[r2SCAN] TiSn2Se6, sheet, +2% biaxial strain in its plane: conduction band minimum below the vacuum level = 5.81 eV